Within DFT-PBEsol, PtZrF₆ [#148] is found to have a D(E) averaged from about 0.2 eV below to about 0.2 eV above E_F of 0.881 states/eV per atom.

Within DFT-r2SCAN, Ti₃NiRh₂ [#123] is found to have a D(E) averaged from about 0.2 eV below to about 0.2 eV above E_F of 1.191 states/eV per atom.

Within DFT-PBEsol, TiMo₃ [#63] is found to have a D(E) averaged from about 0.2 eV below to about 0.2 eV above E_F of 0.706 states/eV per atom.

Within r2SCAN+rVV10+SOC, CaAuAl₄Ge₂ [#166] is found to have a D(E) averaged from about 0.2 eV below to about 0.2 eV above E_F of 0.159 states/eV per atom.

Within mBEEF, ordered Mg₀.₆Zn₀.₄ [#164] is found to have a D(E) averaged from about 0.2 eV below to about 0.2 eV above E_F of 0.224 states/eV per atom.

SrCaCuGa [#38] was studied in rMS-RPBEl, where its D(E) averaged from about 0.2 eV below to about 0.2 eV above E_F equals 0.802 states/eV per atom and its avg. Fermi velocity v_F equals 4.205 10⁵ m/s.

Sr₂ZnCd₃Pb₂Si₂ [#5] was studied in r2SCAN+SOC, where its D(E) averaged from about 0.2 eV below to about 0.2 eV above E_F equals 0.369 states/eV per atom.

AuGeAs₂ [#12] (at 20 GPa) was studied in BLYP, where its D(E) averaged from about 0.2 eV below to about 0.2 eV above E_F equals 0.336 states/eV per atom.